Density: theory against experiment

Dy2CdS4 (Fd-3m). Experiment gives 5.28 g/cm³ (spinel, X-ray density) and 5.22 g/cm³ (spinel, directly measured). Calculations give 5.36 g/cm³ with r2SCAN+rVV10 and 5.3 g/cm³ with DFT (r2SCAN).

NdBe13 (Fm-3c). Experiment gives 3.126 g/cm³ (X-ray density). Calculations give 3.17 g/cm³ with DFT (r2SCAN).

spinel CdCr2S4 (Fd-3m). Experiment gives 4.23 g/cm³ (spinel), 4.259 g/cm³ (spinel, theoretical density of fully dense material) and 4.26 g/cm³ (spinel, X-ray). Calculations give 4.177 g/cm³ with DFT (PBE), 4.26 g/cm³ with r2SCAN+rVV10 and 4.21 g/cm³ with DFT (r2SCAN).

chlorapatite (Ca5(PO4)3Cl) (P63/m). Measurements give 3.181 g/cm³ (chlorapatite, hexagonal, measured specific gravity), 3.185 g/cm³ (chlorapatite, X-ray cell) and 3.178 g/cm³ (chlorapatite, 298 K, X-ray density, X-ray diffraction). Calculations give 3.17 g/cm³ with DFT (r2SCAN).